First-principles data

Calculations on the reaction Al(CH3)* → Al* + CH3* on Al-terminated RuAl(100) with optB88-vdW//rev-vdW-DF2 (remark: this method puts whole depositions too far uphill) yield a surface reaction energy ΔE, each adsorbate in its own cell of -0.28 eV.
With rev-vdW-DF2, we obtain for the step in which adsorbed CH₂CHCCH₂O and adsorbed O react to give adsorbed CHCHCCH₂O and adsorbed OH on Ru(10-15) (remark: not checked against measurements) a surface reaction energy ΔE, each adsorbate in its own cell of 0.00 eV.
With rev-vdW-DF2, we obtain for the reaction N2H4* → NH2NH* + H* on Ir(111) precovered with 3.9 NH per nm² (1.03 nm² cell) (remark: not checked against measurements; the layer has a lower arrangement that the search missed; the search may have missed a lower arrangement of the layer) a surface reaction energy ΔE, each adsorbate in its own cell of 0.08 eV.
With r²SCAN+rVV10//rev-vdW-DF2, we obtain for the reaction SiHOH* → OH* + SiH* on Mo/Si-terminated tetragonal MoSi2(110) (remark: not checked against measurements) a surface reaction energy ΔE, each adsorbate in its own cell of 0.18 eV.
With r²SCAN+rVV10, we obtain for the reaction Cl* + H* → HCl(g) (recombinative desorption) at neighbouring atoms of two dimers in one row (Si-Cl and Si-H) on otherwise clean Si₀.₇₅Ge₀.₂₅(001)-(2×1) coherently strained to Si (−1.0% strain) (2.36 nm² cell) (remark: not checked against measurements; one random arrangement of the alloy) an energy of reaction to the separated products of 2.65 eV, a reaction energy to the adsorbed products, before desorption of 2.24 eV and an energy cost of desorbing the gaseous product from the surface of 0.41 eV.
Calculations on the elementary step COH* → OH* + C* on the silicon-terminated (011) surface of PtSi (indexed with b < a < c) with rev-vdW-DF2 (remark: not checked against measurements; the surface itself rearranges) yield a surface reaction energy ΔE, each adsorbate in its own cell of -0.65 eV.
With RPBE//rev-vdW-DF2, we obtain for CH₃C(CH)CH₃* → CH₃C(CH)CH₂* + H* on Cu(111) (remark: not checked against measurements) a surface reaction energy ΔE, each adsorbate in its own cell of 0.69 eV.
Calculations on the reaction Hf-O + CH3OH → Hf-OCH3 + H-O of one molecule with one Hf-O bond in vitreous HfO₂ (at one 2.12 Å bond picked as typical, with the attacked Hf bonded to 6 O, and the leaving O to 4 Hf at angles of 89°, 102° and 137° to the bond) with r²SCAN on r²SCAN+rVV10 geometries (remark: the same calculation in r2SCAN+rVV10 missed its lab check on reaction energies; a learned potential made the glass; other bonds change too; the search is unsure in glasses with a metal; the molecule falls apart with no barrier) yield a reaction energy ΔE referenced to the isolated molecule and the bare glass, negative if favorable of 3.95 eV.
Calculations on the dissociation of adsorbed TaNCl₂ into adsorbed TaCl₂ and adsorbed N on the N-terminated (10-11) surface of ε-TaN with rev-vdW-DF2 (remark: this method puts whole depositions too far uphill) yield a surface reaction energy ΔE, each adsorbate in its own cell of 1.11 eV.
With rev-vdW-DF2, we obtain for NHNH* → NHN* + H* on Rh(211) (remark: not checked against measurements) a surface reaction energy ΔE, each adsorbate in its own cell of -0.27 eV.
With RPBE//r²SCAN+rVV10, we obtain for the reaction In (adatom) + Ga (top layer) → In (top layer) + Ga (adatom) (an adatom's exchange into the top layer) on clean GaN (10-10) facet (1.32 nm² cell) (remark: not checked against measurements) an energy change of the reaction of 0.91 eV.
Calculations on the reaction [C2H3O2]* + Ru(dmbd)(CO)3 → [C2H3O2]Ru(dmbd)(CO)2* + CO (Ru(dmbd)(CO)3 = tricarbonyl(2,3-dimethylbutadiene)ruthenium) at a full inhibitor layer of acetic acid (bound by AcOH + OH* → C2H3O2* + H2O; 0.7 per nm²) on methylated amorphous SiO₂ as a model for SiOCH, with 2.8 Si–CH₃ nm⁻² and 1.4 OH nm⁻² (1.45 nm² cell) with HSE06-D3(BJ)//r²SCAN+rVV10 (remark: not checked against measurements; one patch of a glass that a learned potential made; the slab may have a lower form) yield an energy change of reaction from isolated reactants to adsorbed products of 1.05 eV and an energy of the separated products relative to the separated reactants of 0.95 eV.
With optB88-vdW//rev-vdW-DF2, we obtain for the surface reaction CCHCHCH(O)CC_ads → CCHCHCHO_ads + C2_ads over Mo(321) (remark: not checked against measurements) a surface reaction energy ΔE, each adsorbate in its own cell of -0.51 eV.
Calculations on the reaction Si-H + CH3OH → Si-OCH3 + H2 of one molecule with one Si-H bond in a-SiN:H ([H] = 20 at.%, cell composition Si₄₄N₆₂H₂₆) (at one 1.49 Å bond picked for a low product, with the attacked Si bonded to 1 H and 3 N, and the leaving H to 1 Si) with r²SCAN+rVV10 (remark: this method missed its lab check on reaction energies; the glass is a bond-switching model) yield a ΔE_r (free gas + empty glass → reacted glass + free gaseous byproduct, < 0 if favorable) of -1.57 eV.
With optB88-vdW//rev-vdW-DF2, we obtain for the reaction SiHN(CH3)2* → SiN(CH3)2* + H* on Si-terminated TiSi(210) (axes b < c < a) (remark: not checked against measurements) a surface reaction energy ΔE, each adsorbate in its own cell of 0.18 eV.
Calculations on the reaction Rh(PF₃)* → Rh* + PF₃* on Al/Rh-terminated RhAl(110) with rev-vdW-DF2 (remark: this method puts whole depositions too far uphill) yield a surface reaction energy ΔE, each adsorbate in its own cell of 0.05 eV.
Calculations on SiClOC(CH₃)(CHC(CH₃)(O))* → SiOC(CH₃)(CHC(CH₃)(O))* + Cl* on the Ru/Si-terminated (110) surface of CsCl-type RuSi with RPBE//rev-vdW-DF2 (remark: not checked against measurements) yield a surface reaction energy ΔE, each adsorbate in its own cell of 0.42 eV.
With r²SCAN+rVV10, we obtain for the reaction Ru(EtCp)2 → C14H17Ru* + H* (by C-H scission, on the surface's metal atoms; Ru(EtCp)2 = bis(ethylcyclopentadienyl)ruthenium) at a full inhibitor layer of 1,3-dimethylimidazol-2-ylidene (bound by IMe → C5H7N2* + ½ H2; 3.4 per nm²) on clean (100)-oriented TiN surface (1.78 nm² cell) (remark: not checked against measurements; other bonds change too) an energy change of reaction from isolated reactants to adsorbed products of 0.29 eV.
Calculations on the reaction Al(hfac)Cl2* → AlCl2* + hfac* on Al-terminated θ-CuAl2(001) (hfac: hexafluoroacetylacetonate) with rev-vdW-DF2 (remark: this method puts whole depositions too far uphill; the surface itself rearranges) yield a surface reaction energy ΔE, each adsorbate in its own cell of -0.08 eV.
With optB88-vdW//rev-vdW-DF2, we obtain for SiHCl₂* dissociation into SiCl₂* and H* on the Si-terminated C49-TiSi₂(021) surface (a < c < b) (remark: not checked against measurements) a surface reaction energy ΔE, each adsorbate in its own cell of -0.16 eV.
With rev-vdW-DF2//r²SCAN+rVV10, we obtain for the reaction pyrrole → C4H4N* + H* (by C-H scission) on bare W(110) (1.13 nm² cell) (remark: not checked against measurements) an energy change of reaction from isolated reactants to adsorbed products of -2.62 eV.
Calculations on the etch step (*Si)2(*SiBr)SiBr → (*Si)2SiBr2 + *Si (Br moving from its neighbour; once the site has reacted with 1 Br2) on bare Si(100), with buckled dimers (p(2×2)) (1.18 nm² cell) with HSE06-D3(BJ)//r²SCAN+rVV10 (remark: not checked against measurements; other bonds change too) yield a reaction energy (to the product, at the best site found) of 2.47 eV.
With ωB97M-V//r²SCAN+rVV10, we obtain for the reaction Ru(C6H6)(chd) → Ru(C6H6)* + chd (with further changes of bonds; Ru(C6H6)(chd) = (benzene)(1,3-cyclohexadiene)ruthenium) on amorphous Al₂O₃ surface bearing 7.2 OH groups per nm² (1.11 nm² cell) (remark: not checked against measurements; one patch of a glass that a learned potential made; other bonds change too; the slab has a lower form) an energy change of reaction from isolated reactants to adsorbed products of -0.59 eV, an energy of the separated products relative to the separated reactants of -0.02 eV and a reaction energy for desorption of the gaseous product of 0.57 eV.
With r²SCAN+rVV10, we obtain for the reaction PH2* → PH* + H* (decomposition of an adsorbed fragment; the group's H moves to a surface Si atom that is two bonds from its site, and its P atom bonds to a surface Ge atom that is two bonds from its site) at the two atoms of one dimer (Si-PH2 and Si-H) on otherwise clean Si0.5Ge0.5(001)-2×1, strained to the lattice of Si (−2.0%) (2.36 nm² cell) (remark: not checked against measurements; one random arrangement of the alloy; the reference surface relaxed to a lower form) a ΔE_r (product at best site found) of -0.36 eV.
Calculations on the reaction TiCl3* → TiCl2* + Cl* on Al-terminated Al3Ti(110) with r²SCAN+rVV10//rev-vdW-DF2 (remark: this method puts whole depositions too far uphill; may include the slab's own magnetism) yield a surface reaction energy ΔE, each adsorbate in its own cell of 0.30 eV.
With r²SCAN+rVV10, we obtain for the reaction C2H5O* → C2H4 + O* + H* at a full inhibitor layer of ethanol (bound by EtOH + OH* → C2H5O* + H2O; 3.4 per nm²) on amorphous WO₃, OH coverage 4.1 nm⁻² (native WOx model) (1.46 nm² cell) (remark: this method missed its lab check on layers' densities and losses; may be too low, as electrons probably enter the slab's coarsely sampled conduction band; one patch of a glass that a learned potential made) a reaction energy before product desorption of 0.77 eV, a ΔE_rxn (separated products) of 1.09 eV and a reaction energy for desorption of the gaseous product of 0.31 eV.
With r²SCAN+rVV10//rev-vdW-DF2, we obtain for the reaction Mo(N(CH3)2)4(NH)* → Mo(N(CH3)2)3(NH)* + N(CH3)2* on Mo/N-terminated β-Mo2N(001) (remark: this method puts whole depositions too far uphill) a surface reaction energy ΔE, each adsorbate in its own cell of -0.93 eV.
With HSE06-D3(BJ)//r²SCAN+rVV10, we obtain for the reaction O-H* + HfCp(OMe)3 → O-Hf(OMe)3* + CpH (HfCp(OMe)3 = (cyclopentadienyl)trimethoxohafnium) on amorphous MoO₃ with an OH density of 4.1 nm⁻², as a model of native Mo oxide (1.46 nm² cell) (remark: not checked against measurements; one patch of a glass that a learned potential made) an energy change of reaction from isolated reactants to adsorbed products of -0.93 eV, an energy of the separated products relative to the separated reactants of -0.61 eV and a reaction energy for desorption of the gaseous product of 0.33 eV.
Calculations on the reaction Si-H + NH3 → Si-NH2 + H2 of one molecule with one Si-H bond in hydrogenated amorphous silicon carbonitride (SiCN:H) with 21% H (modelled as Si46N32C26H28) (at one 1.49 Å bond picked for a low transition state, with the attacked Si bonded to 1 H and 3 N, and the leaving H to 1 Si) with rev-vdW-DF2 on r²SCAN+rVV10 geometries (remark: the same calculation in r2SCAN+rVV10 missed its lab check on reaction energies; the glass is a bond-switching model; this glass's gap and easiest reactions may be those of defects) yield a ΔE_r (free gas + empty glass → reacted glass + free gaseous byproduct, < 0 if favorable) of -0.82 eV.
With r²SCAN+rVV10//rev-vdW-DF2, we obtain for the reaction Al(N(CH3)2)2(EtCp)* → Al(N(CH3)2)2* + (EtCp)* on Al/Co-terminated CoAl(110) (remark: this method puts whole depositions too far uphill; the slab's lower magnetic state isn't used) a surface reaction energy ΔE, each adsorbate in its own cell of 0.12 eV.
Calculations on MoO₂Cl₂(ads) → MoOCl₂(ads) + O(ads) on Si-terminated Mo₅Si₃(110) with rev-vdW-DF2 (remark: this method puts whole depositions too far uphill) yield a surface reaction energy ΔE, each adsorbate in its own cell of -1.00 eV.
Calculations on CH₃NCCH₂(a) → CH₃N(a) + CH₂C(a), Al₃Sc(111), Al/Sc termination with optB88-vdW//rev-vdW-DF2 (remark: not checked against measurements) yield a surface reaction energy ΔE, each adsorbate in its own cell of -0.62 eV.